Formula  System  Functional  Remark  Result
gas-phase reaction WF6 + HOSiH2OSiH2OH → W(OSiH2OSiH2OH)F5 + HF  second reactant: a molecular model of a pair of neighbouring silanols; surface modeled: silica  ωB97M-V//ωB97X-D3(BJ)  -  Eckart tunneling factor at the highest transition state (100 °C) 1.1; Eckart tunneling factor at the highest transition state (200 °C) 1.1; Eckart tunneling factor at the highest transition state (300 °C) 1; Eckart tunneling factor at the highest transition state (400 °C) 1
amorphous In-Ga-Zn-O (In:Ga:Zn = 2:2:1)  O atom (bonded to 2 In and 1 Ga; 2.93 Å from the defect) at interstitial H (charge -1; as a hydroxyl; nearest metals Zn at 2.5 Å, In at 2.7 Å, Zn at 2.7 Å, In at 3.0 Å and Ga at 3.1 Å)  DFT-r2SCAN  not checked against measurements; a learned potential made the glass; metals trap two of the electrons, and in HSE06 such forms are almost never as stable as charge +1; without the cell's charged background, about 0.2 eV higher per unit of positive charge; with the core hole its sign may differ  initial-state O 1s binding-energy shift (relative to its element's mean in the defect-free film) 0.15 eV; initial-state O 1s binding-energy shift (relative to the same atom without the defect) -0.14 eV